Calculated properties

Within DFT (r2SCAN), RhAuZn6 (Fmmm) is found to have an electric field gradient V_zz at Au of -19.6 ×10²¹ V/m², an asymmetry parameter of the electric field gradient at Au of 0.37, an abs(C_Q) for Au of 259 MHz and a highest Au NQR frequency of 133 MHz.
Within DFT (r2SCAN), the Mössbauer hyperfine parameters of 193Ir in Ga2IrSn (Cmcm, #63) is found to have a quadrupolar splitting for Ir of 2.01 mm/s, an electric field gradient V_zz at Ir of 11.9 ×10²¹ V/m² and an asymmetry parameter of the electric field gradient at Ir of 0.78.
CGaMnMo (P6_3mc, #186) was studied in r2SCAN + spin-orbit coupling, where its orbital contribution to the Mn magnetic moment with spins oriented along the c axis equals 0.016 μ_B and its Mn orbital moment for magnetization along the a axis equals 0.027 μ_B.
N2TeU2 (I4/mmm, #139) was studied in DFT (r2SCAN), where its mean Bader charge on uranium atoms equals 2.10 e, its mean Bader charge on nitrogen atoms equals -1.54 e and its mean Bader charge on tellurium atoms equals -1.12 e.
Ra2AmTaO6 (R-3) was studied in DFT (r2SCAN), where its valence-band effective DOS at room temperature equals 2.6e+20 cm⁻³, its ΔE to next VB (same spin) equals 0.00 eV and its energy separation between the spin-up and spin-down valence-band maxima equals 2.40 eV.
W on Ta's site in Bi7Ta3O18 (P1) (site 1a at 0.83 0.65 0.79) was studied in r2SCAN with HSE06 band edges, where its luminescence band width at room temperature for capture of a hole by the defect with charge 0 equals 0.61 eV.
Na3Pu2SbSe6 (C2/m, #12) was studied in r2SCAN+rVV10 shifted to the HSE06 gap, where its refractive index n for 589 nm light polarised almost normal to the a–b plane equals 2.46, its refractive index for 589 nm light polarised at an angle of 3° to the a-axis equals 2.75 and its refractive index n along [010] at λ = 589 nm equals 2.78.
Within DFT (r2SCAN), As2CdCe2O2V (P-4m2, #115) is found to have an electronic DOS at the Fermi energy of 0.47 per eV per atom.
Within r2SCAN+rVV10 with HSE06 band edges, O on F's site in SrSbS2F (P-1) (site 2i at 0.5 0.25 1.0, in the growth that favours it most) is found to have a defect formation energy ΔH_D,q (q = +2, E_F = E_V) of 0.33 eV.
Ti6MnRh5 (Cmmm) was studied in r2SCAN + spin-orbit coupling, where its magnetocrystalline anisotropy K equals 0.0008 MJ/m³ and its magnetic anisotropy energy (MAE) equals 0.0009 meV per magnetic atom.
Measurements on Ni on SiO2 (amorphous) find a Schottky barrier for electrons of 3.6 eV (film, relative to Al barrier taken as 3.2 eV, MOS C-V flatband voltage). Ni (001) on SiO2 (111) (α-cristobalite type) was studied in r2SCAN+rVV10 with HSE06 band edges, where its n-type Schottky barrier height equals 4.41 eV.
AuLa2Pd2 (P4/mbm, #127) was studied in DFT (r2SCAN), where its asymmetry parameter of the electric field gradient at La equals 0.04 and its highest La NQR frequency equals 4.26 MHz.
Within DFT (r2SCAN), Ca2IrPtN (P4/mmm) is found to have an electric field gradient V_zz at Ir of -58.4 ×10²¹ V/m² and an asymmetry parameter of the electric field gradient at Ir of 0.00.
Within r2SCAN with HSE06 band edges, silicon substituting for aluminum (SiAl) in t-aluminium trifluoride (2c site (0.25, 0.25, 0.09), most favorable growth conditions for this defect) is found to have a defect formation energy at mid-gap of -0.18 eV.
Within r2SCAN with HSE06 band edges, lanthanum substituting for barium (LaBa) in barytocalcite barium calcium carbonate (in the growth environment that most promotes this defect) is found to have a defect formation energy ΔH_D,q (q = +1, E_F = E_V) of -2.51 eV, a defect formation energy ΔH_D,q (q = 0, E_F = E_V) of 2.60 eV, a defect formation energy ΔH_D,q (q = -1, E_F = E_V) of 6.99 eV, a defect formation energy ΔH_D,q (q = -2, E_F = E_V) of 12.98 eV and a defect formation energy ΔH_D,q (q = -3, E_F = E_V) of 19.37 eV.
Within r2SCAN+rVV10, BaLaGa (P4/nmm) is found to have a mean Bader charge on barium atoms of 0.71 e, a mean Bader charge on lanthanum atoms of 0.83 e and a mean Bader charge on gallium atoms of -1.54 e.